Computed values

DFT (PBEsol) run on Si2CGe in R3m finished: density of states within about 0.2 eV of the Fermi level = 0.193 states/eV per atom
AM05 run on NiAs-type scandium monotelluride, uniaxially strained by +2% along [1-100], zero transverse strain finished: density of states within about 0.2 eV of the Fermi level = 0.874 states/eV per atom
r2SCAN meta-GGA run on VRuCo2 in P4/mmm finished: density of states within about 0.2 eV of the Fermi level = 0.892 states/eV per atom, mean Fermi velocity = 3.458 10⁵ m/s
HISS run on ZrHf2C2 in Immm finished: density of states within about 0.2 eV of the Fermi level = 0.368 states/eV per atom
DFT (PBEsol) run on Ta4MnCo in I422 finished: density of states within about 0.2 eV of the Fermi level = 1.083 states/eV per atom, shear modulus (Hill average) = 62.81 GPa, Young's modulus (Hill average) = 172.9 GPa, elastic constant C11 = 318.0 GPa, elastic constant C12 = 208.3 GPa, elastic constant C13 = 178.6 GPa
DFT (PBEsol) run on ZrNbAlC in P-3m1 finished: density of states within about 0.2 eV of the Fermi level = 0.333 states/eV per atom, shear modulus (Hill average) = 109.5 GPa, Young's modulus (Hill average) = 265.7 GPa, energy relative to the P63mc structure = 23.74 meV/atom, Poisson's ratio (Hill average) = 0.213, longitudinal speed of sound in a polycrystal = 7.118 km/s
DFT-LDA run on NiSe (nickel selenide) in R-3m, with the lattice vectors of NiTe finished: density of states within about 0.2 eV of the Fermi level = 0.861 states/eV per atom, mean Fermi velocity = 3.484 10⁵ m/s
DFT (PBEsol) run on CaY2SnN in P4/mmm finished: density of states within about 0.2 eV of the Fermi level = 0.413 states/eV per atom, shear modulus (Hill average) = 63.21 GPa, Young's modulus (Hill average) = 151.9 GPa, elastic constant C11 = 187.1 GPa, elastic constant C12 = 46.94 GPa, elastic constant C13 = 38.34 GPa
r2SCAN meta-GGA run on Hf3SnC in Pm-3m finished: density of states within about 0.2 eV of the Fermi level = 0.743 states/eV per atom, Drude plasma energy (mean over directions) = 3.544 eV, resistivity times mean free path, ρλ (mean over directions) = 14.75 10⁻¹⁶ Ω m²
DFT (PBEsol) run on SrZn2GaSi in I4mm, uniaxial [100] strain of +1.6% finished: density of states within about 0.2 eV of the Fermi level = 0.248 states/eV per atom, energy relative to the unstrained cell = 1.491 meV/atom, uniaxial stress, positive in tension = 1.650 GPa
r2SCAN+rVV10 run on MnCo2Zn4 in R-3m finished: density of states within about 0.2 eV of the Fermi level = 0.411 states/eV per atom, spin polarisation near the Fermi level = -16.75 %, largest spin moment on one atom = 3.541 μB
DFT-LDA run on LaZnGa2 in R-3m finished: density of states within about 0.2 eV of the Fermi level = 0.385 states/eV per atom, mean Fermi velocity = 5.758 10⁵ m/s
MS2 run on vacancy-ordered double perovskite Rb2WCl6 in Fm-3m finished: density of states within about 0.2 eV of the Fermi level = 1.308 states/eV per atom
DFT-LDA run on LaSc4 in I4/mmm, uniaxial [001] strain of +1.2% finished: density of states within about 0.2 eV of the Fermi level = 1.863 states/eV per atom
WC run on Y2AuAg in Fm-3m finished: density of states within about 0.2 eV of the Fermi level = 0.609 states/eV per atom, mean Fermi velocity = 4.370 10⁵ m/s
BEEF-vdW run on ScZn3 in Fm-3m finished: density of states within about 0.2 eV of the Fermi level = 0.336 states/eV per atom, mean Fermi velocity = 7.251 10⁵ m/s
r2SCAN meta-GGA run on Ir3PtGa4 in P4/mmm finished: density of states within about 0.2 eV of the Fermi level = 0.211 states/eV per atom
DFT (PBEsol) run on ScSi2 (scandium disilicide) in Cmcm, with the lattice vectors of ScGe2 finished: density of states within about 0.2 eV of the Fermi level = 0.396 states/eV per atom
PBEsol+SOC run on Sc3AuIn2 in P4/mmm finished: density of states within about 0.2 eV of the Fermi level = 0.868 states/eV per atom
r2SCAN+SOC run on MgCdInBi in Pmmm, uniaxial [001] strain of -2.4% finished: density of states within about 0.2 eV of the Fermi level = 0.381 states/eV per atom, mean Fermi velocity = 9.336 10⁵ m/s
DFT (PBEsol) run on Nb2Fe3Co in R-3m finished: density of states within about 0.2 eV of the Fermi level = 1.231 states/eV per atom, spin polarisation near the Fermi level = 11.51 %, shear modulus (Hill average) = 119.8 GPa, Young's modulus (Hill average) = 308.1 GPa, elastic constant C11 = 424.0 GPa, elastic constant C12 = 166.3 GPa
HSE06 hybrid DFT run on ZrO (zirconium monoxide) in Fm-3m, with the lattice vectors of ZrC finished: density of states within about 0.2 eV of the Fermi level = 0.457 states/eV per atom, mean Fermi velocity = 6.840 10⁵ m/s
DFT-LDA run on MnP-type tungsten phosphide finished: density of states within about 0.2 eV of the Fermi level = 0.407 states/eV per atom
r2SCAN+rVV10 run on Pt2CoAl3 in P4/mmm finished: density of states within about 0.2 eV of the Fermi level = 0.462 states/eV per atom
DFT-LDA run on WMoRuCu in Pmm2 finished: density of states within about 0.2 eV of the Fermi level = 0.736 states/eV per atom, mean Fermi velocity = 3.985 10⁵ m/s
TM run on Ag2CuSiTe4 in I-42m finished: density of states within about 0.2 eV of the Fermi level = 0.515 states/eV per atom
r2SCAN+rVV10 run on Ge2S3Te in P3m1 finished: density of states within about 0.2 eV of the Fermi level = 0.343 states/eV per atom
DFT (PBEsol) run on Zr2P2O in C2/m finished: density of states within about 0.2 eV of the Fermi level = 0.177 states/eV per atom
HSEsol run on ordered Sr0.5Ca0.5Fe2Ge2 in Cmmm finished: density of states within about 0.2 eV of the Fermi level = 0.307 states/eV per atom, spin polarisation near the Fermi level = 19.30 %, largest spin moment on one atom = 3.061 μB
SG4 run on V2WTi in Fm-3m, at 3 gigapascals finished: density of states within about 0.2 eV of the Fermi level = 1.693 states/eV per atom, mean Fermi velocity = 3.804 10⁵ m/s
HSE06 hybrid DFT run on V5Fe in P4/mmm finished: density of states within about 0.2 eV of the Fermi level = 0.734 states/eV per atom
DFT-LDA run on SrCu2 in P6/mmm, with the lattice vectors of SrZn2 finished: density of states within about 0.2 eV of the Fermi level = 0.365 states/eV per atom, mean Fermi velocity = 7.219 10⁵ m/s